Simulation summary

ScZr₄N₄ (space group I4/m), Y substituting for Sc, 1 in 4 | DFT-r2SCAN | DOS within ~0.4 eV of EF: 0.349 states/eV per atom
V₄Cr (space group R3̄m), (101̄1) slab, 10.3 Å film | DFT-r2SCAN | nearest-neighbor distance averaged over all atoms: 2.416 angstrom | separation of the film's two opposite outermost atomic planes: 9.209 angstrom | shortest interatomic distance: 2.278 angstrom
ordered Sn₀.₅Ge₀.₅Te (space group R3m), sheet, 1 layer | r2SCAN+rVV10 | nearest-neighbor distance averaged over all atoms: 2.847 angstrom | geometric thickness (center to center of the outermost atoms): 5.463 angstrom | unit-cell parameter a: 4.122 angstrom
Ge2Si (space group Pmm2), neutral Si-on-Ge antisite (site 8 of 8), 48-atom cell | DFT-PBEsol | calculated largest eigenvalue gap in the neighborhood of the Fermi level: 0.248 eV | calculated HOMO-LUMO gap: 0.248 eV
pyrochlore Gd₂Sn₂O₇, Si substituting for O (next to 4 Gd), 1 in 28 | DFT-r2SCAN | net μ_spin per cell: 58 μ_B | maximum local spin moment: 6.934 μ_B
ordered SrNiSn₀.₅Si₀.₂₅Ge₁.₂₅ (space group Cm) | DFT-r2SCAN | formation enthalpy: -0.51 eV per atom
Ti2FeCoSb2 (space group R3m) | DFT-PBEsol | cell volume per atom: 16.6 Å^3/atom
Rh2Ga2Ge (space group P-3m1), neutral Ge vacancy, 30-atom cell | DFT-r2SCAN | average displacement of first-nearest-neighbor atoms away from the defect site: 0.030 angstrom | largest displacement magnitude among host-lattice atoms: 0.097 angstrom
Mg3ZrPt2 (space group Pmc21) | DFT-HSE06 | DOS within ~0.4 eV of EF: 0.419 states/eV per atom
Mn₂Fe₂Co (space group R3m), (112̄0) slab, 6.1 Å film | DFT-PBEsol (remark: doubtful) | surface energy γ: 3.12 J m⁻²
Ca₂RhAl₃ (space group R3̄m), La substituting for Ca, 1 in 8 | DFT-HSE06 (remark: doubtful: it includes the strain energy of another functional's geometry) | substitution energy E_sub: -0.40 eV
H₂P₂ZrO₆ (space group P3̄), sheet, 2 layers | r2SCAN+D3(BJ) | cleavage energy Ecl: 0.31 J m⁻²
CaMg₂InO (space group P4/mmm) | DFT-PBEsol | formation enthalpy: -1.15 eV per atom
ordered Fr₄HgAs₀.₅P₁.₅ (space group Pm) | DFT-PBEsol (remark: doubtful: it relaxed to a cell whose proportions differ from the given one's by over 8%) | formation enthalpy: -0.32 eV per atom
TiIn₂ (space group Cmmm), (100) slab, 6.3 Å film | DFT-PBEsol | surface energy γ: 1.13 J m⁻²
Rb2LiDyBr6 (space group P4/mmm) | r2SCANh | maximum local spin moment: 4.856 μ_B
Sc₂HfIn₃ (space group P4/mmm), neutral missing In atom (next to 4 In and 8 Sc), 24-atom cell, from the pure elements | DFT-r2SCAN | formation enthalpy: 2.31 eV
ordered Cd₀.₇₅Zn₀.₂₅S₀.₂₅Te₀.₅Se₀.₂₅ (space group Pm) | DFT-PBEsol | isotropic shear modulus μ (Hill approximation): 15.27 GPa | Young's modulus (Voigt–Reuss–Hill average): 41.41 GPa | largest normal-mode wavenumber at the simulation cell's Brillouin-zone center: 251.5 cm⁻¹ | energy of mixing ΔE_mix (reference states: Cd₃ZnSTe₃ and Cd₃ZnSSe₃, both in space group Amm2): 16.90 meV/atom | polycrystalline Poisson's ratio ν (Hill average): 0.355 | polycrystalline P-wave velocity: 3.497 km s⁻¹
Ca₄GeS₅, (100) film, about 9 Å thick (on the ordered crystal's own axes), with Cd for the outermost Ca | AM05 | calculated Eg (direct): 1.825 eV
L12 FePd₃, Be substituting for Pd, 1 in 24 | DFT-r2SCAN | DOS within ~0.4 eV of EF: 0.696 states/eV per atom | near-EF spin polarization: -46.54 % | net μ_spin per cell: 34.78 μ_B | maximum local spin moment: 3.602 μ_B
CdSn3Se4 (space group R-3m), neutral Cd-on-Sn antisite (site 2 of 2), 32-atom cell, from the pure elements | DFT-r2SCAN | formation enthalpy: -0.39 eV
Si₅C (space group P6̄m2), O substituting for C, 25% O | AM05 | DOS within ~0.4 eV of EF: 0.143 states/eV per atom
Sc₃RuRh₂Ga₃ (space group P6̄2m), neutral antisite Ga on the Rh sublattice, 27-atom cell | rMS-RPBEl | DOS within ~0.4 eV of EF: 0.634 states/eV per atom
RbTlIn₂Cl₄ (space group P2/m) | DFT-PBEsol | one-third of the trace of the high-frequency dielectric tensor: 4.301 | orientationally averaged refractive index in the long-wavelength limit: 2.074